DFT results

At the r2SCAN+rVV10 level, scandium(III) sulfide (Sc2S3) [P-3m1, no. 164] (at 600 K) shows a cubic forces at classical thermal displacements percent of harmonic of 26, a four phonon percent of heat carrying phonons scattering of 10 and a tunnelling percent of conductivity of 4.

At the r²SCAN level, Mn3Co20B6 [Fm-3m, no. 225] (at 600 K) shows a cubic forces at classical thermal displacements percent of harmonic of 22, a four phonon percent of heat carrying phonons scattering of 6 and a tunnelling percent of conductivity of 12.

At the r2SCAN+U and HSE06 level, CaFe4(PO4)4 [P1, no. 1] shows a static dielectric constant of 6.

According to HSE06 with spin–orbit coupling, holes in Sr2LaNbO6 [P21/c] (remark: The holes are so heavy that they may hop rather than move in bands, which the calculation assumes) has a Seebeck coefficient at 900 K (doping 1e+18 per cm³) of 850 μV/K, a Seebeck coefficient at 900 K (doping 1e+19 per cm³) of 652 μV/K, a Seebeck coefficient at 900 K (doping 1e+20 per cm³) of 453 μV/K and a Seebeck coefficient at 900 K (doping 1e+21 per cm³) of 254 μV/K.